First-principles data

Calculations on a Zn atom (bonded to 5 O; 3.07 Å from the defect) at interstitial H (charge +1; as a hydroxyl; nearest metals Zn at 2.3 Å, In at 2.5 Å, Zn at 2.6 Å, Ga at 2.6 Å and Zn at 2.8 Å) in a-InGaZnO₄ with r2SCAN meta-GGA (remark: not checked against measurements; a learned potential made the glass; without the cell's charged background, about 0.2 eV higher per unit of positive charge; with the core hole its sign may differ) yield an initial-state Zn 1s binding-energy shift (relative to its element's mean in the defect-free film) of -0.15 eV and an initial-state Zn 1s binding-energy shift (relative to the same atom without the defect) of 0.00 eV.